First-principles data

[HSE] rock-salt MgO, substitutional N on the O site paired with substitutional Li on the Mg site (N_O–Li_Mg): total spin moment for q = +3 = 1 μB, total spin moment for q = 0 = 2 μB, total spin moment for q = -1 = 1 μB, total spin moment for q = -2 = 0 μB
[HSE] monoclinic O2Zr (space group P21/c), substitutional Mg on the Zr site paired with substitutional Ge on the Zr site (Mg_Zr–Ge_Zr): association energy for Fermi level in the middle of the gap (isolated defects minus complex) = 0.23 eV, association energy for Fermi level at the conduction band minimum (isolated defects minus complex) = -0.37 eV
[r²SCAN] Hf2Ga3 (space group Fdd2), (100) surface, ending in HfGa over Ga: surface energy = 1.66 J m-2
[r²SCAN] O8SrV4 (space group C2/m): V–O nearest-neighbor distance = 1.80 angstrom, Sr–O nearest-neighbor distance = 2.53 angstrom
[r2SCAN with HSE06 band edges] Al2AsP (space group P-4m2), As self-interstitial (As_i), growth conditions most conducive to defect formation (remark: further charges may be stable): defect formation energy at the valence band maximum (q = +3) = 2.04 eV, defect formation energy at the valence band maximum (q = +2) = 2.30 eV, defect formation energy at the valence band maximum (q = +1) = 2.55 eV, defect formation energy at the valence band maximum (q = 0) = 3.73 eV, defect formation energy at the valence band maximum (q = -1) = 4.94 eV
[HSE] BrCr3I6Se (space group P3m1): calculated E_g (monolayer) = 1.47 eV
[r2SCAN with HSE06 band edges] GaMg2N4P (space group Pmn21), vacant N site (Va_N), Wyckoff site 4b, x = 0.22, y = 0.81, z = 0.09 (remark: further charges may be stable): PL FWHM (300 K, hole capture, initial charge 0) = 0.54 eV
[RPA+ on r2SCAN's orbitals] Ge, diffusion of interstitial Cu, diamond-cubic, q = +1 (remark: The lowest form's or the saddle's largest moves, in the smaller cell and then in HSE06, add up to over 0.8 Å, so HSE06's value is less sure; In this method r2SCAN's two structures are level within 0.03 eV, so they probably aren't its own minimum and saddle, and its own barrier may be higher): migration energy for three-dimensional diffusion = 0.01 eV
[r²SCAN] β-AgAlO2, (110) face, terminated by AlO over O, from the bulk band edges: ionisation energy = 6.65 eV
[r2SCAN+U] BaCoNd2O5 (space group Immm), (011) face, terminated by a half layer of Ba over O, from the bulk band edges (remark: 4f levels left out): ionisation energy = 2.89 eV
[r2SCAN+rVV10] Ag3TaTe2Se2 (space group Cmm2), (110) surface, ending in half a plane of Ag over Te: unoccupied surface-state position below the conduction band edge = 0.18 eV, directionally averaged tensile surface stress = 0.1 N/m
[HSE] 3C-GaP, interstitial H paired with substitutional Si on the Ga site (H_i–Si_Ga): association energy for (Si_Ga–H_i) (q = +2) formed from Si_Ga (q = +1) + H_i (q = +1) (isolated defects minus complex) = -0.31 eV, association energy for (Si_Ga–H_i) (q = 0) formed from Si_Ga (q = +1) + H_i (q = -1) (isolated defects minus complex) = 1.11 eV